Computed values

| crystal | space group | theory | net magnetic moment μ [μ_B/atom] |
|---|---|---|---|
| ScGeSi | Cmcm | DFT (r2SCAN) | 0.00 |
| LaPd2P2 | I4/mmm | DFT (r2SCAN) | 0.00 |
| hexagonal OZr₃ | P6₃22 | DFT (r2SCAN) | 0.00 |
| orthorhombic Al₃PS₃ | Pmm2 | hybrid DFT (HSE06) | 0.00 |
| monoclinic CsAsO₂ (caesium metaarsenite) | C2/c | r2SCAN+rVV10 | 0.00 |
| monoclinic N₃TaY₂ | C2/m | DFT (r2SCAN) | 0.00 |
| MoO2Cl2 | Pna21 | DFT (r2SCAN) | 0.00 |
| monoclinic AsBrO | P2₁ | r2SCAN+rVV10 | 0.00 |
| monoclinic BaClHS | C2/m | rev-vdW-DF2 | 0.00 |
| trigonal C₁₆HgRb₄ | P-3m1 | DFT (r2SCAN) | 0.00 |
| K4Sn5 | I4mm | DFT (r2SCAN) | 0.00 |
| tetragonal BaMn₂Sb₂ | I4/mmm | DFT (r2SCAN) | 0.00 |
| 2H-gallium(III) antimonide | - | r2SCAN+rVV10 | 0.00 |
| rhombohedral CdLiS₂Tl | R3m | DFT (r2SCAN) | 0.00 |
| monoclinic O₁₂P₂PbSiSn₄ | P2₁ | r2SCAN+rVV10 | 0.00 |
| cubic Cl₆Cs₂MgSn | Fm-3m | r2SCAN+rVV10 | 0.00 |